Calculated properties

We ran HISS on an O vacancy near the a-Al₂O₃/monolayer-MoS₂ interface (3-coordinated site (all Al) in amorphous Al₂O₃, 4.8 Å away from interface 2) (remark: one site in one model; one charge is only metastable; the same calculation in HSE06 missed its lab check) and found that its +1/0 transition energy above the valence-band top of single-layer MoS₂ is 3.43 eV.
When an O vacancy with 2 N in place of 2 O beside it near the interface of amorphous HfO2 on monolayer MoS2 (d_int = 1.1 Å (in a-HfO₂, from interface #1)) is calculated with HSE06+D3(BJ) (remark: one site in one model; one charge is only metastable; involves a charge at which two N have bonded as N2 or its anion; the defect moves or rebonds away from this site; includes a wider rearrangement of the stack; this method missed its lab check), the +3/+2 transition energy above the valence-band top of single-layer MoS₂ is 2.43 eV and the +2/+1 transition energy above the valence-band top of single-layer MoS₂ is 2.42 eV.